{"compound": "TaS2", "system": "neutral missing sulfur atom (VS) in a sheet, tantalum-rich, 36 atoms/cell", "method": "SevenNet-l3i5 (machine-learned potential)", "formation enthalpy [eV]": 0.79}
{"compound": "NbSe2", "system": "neutral missing niobium atom (VNb) in a sheet, selenium-rich, 36 atoms/cell", "method": "PET-OMat-S (machine-learned potential)", "formation enthalpy [eV]": 1.08}
{"compound": "CoNiSi4", "space_group": "P4/mmm", "system": "neutral missing silicon atom (VSi), 24 atoms per supercell, pure elements as reference", "method": "GGA-PBEsol", "formation enthalpy [eV]": 2.45}
{"compound": "Mg2GeSiO6", "space_group": "R3", "system": "neutral missing oxygen atom (VO) (site 2 of 2), 40 atoms per supercell, pure elements as reference", "method": "SevenNet-0 (machine-learned potential)", "formation enthalpy [eV]": 6.27}
{"compound": "delta-TiH2", "space_group": "Fm-3m", "system": "neutral C interstitial, 48-atom cell, Ti-rich", "method": "SevenNet-l3i5 (machine-learned potential)", "formation enthalpy [eV]": 1.46}
{"compound": "GeBiSbTe4", "system": "neutral missing germanium atom (VGe) in a sheet, 28 atoms per supercell, pure elements as reference", "method": "PET-OMat-S (machine-learned potential)", "formation enthalpy [eV]": 1.18}
{"compound": "NaTaN2", "space_group": "R-3m", "system": "neutral missing tantalum atom (VTa), 28 atoms per supercell, pure elements as reference", "method": "GGA-PBEsol", "remark": "doubtful", "formation enthalpy [eV]": 11.47}
{"compound": "CsRbSnI6", "space_group": "F-43m", "system": "neutral Rb-on-Cs antisite, 36-atom cell, from the pure elements", "method": "LDA", "remark": "doubtful: it includes the strain energy of another functional's geometry", "formation enthalpy [eV]": 0.36}
{"compound": "LuScSi2O7", "space_group": "C2", "system": "neutral lutetium interstitial (Lu_i), 33 atoms per supercell, pure elements as reference", "method": "r2SCAN+rVV10", "remark": "doubtful: it includes the strain energy of another functional's geometry", "formation enthalpy [eV]": 3.71}
{"compound": "B2 RuAl", "space_group": "Pm-3m", "system": "neutral aluminum antisite on the ruthenium site (AlRu), aluminum-rich, 32 atoms/cell", "method": "PET-OMAD-S (machine-learned potential)", "formation enthalpy [eV]": -1.21}
{"compound": "CuAg7O4", "space_group": "R-3m", "system": "neutral missing silver atom (VAg) (site 2 of 3), 24 atoms per supercell, pure elements as reference", "method": "PET-OMat-S (machine-learned potential)", "formation enthalpy [eV]": 0.55}
{"compound": "anti-ThCr2Si2-type La2BiO2", "system": "neutral missing bismuth atom (VBi), 25 atoms per supercell, pure elements as reference", "method": "PET-MAD-S 1.6 (machine-learned potential)", "formation enthalpy [eV]": 0.87}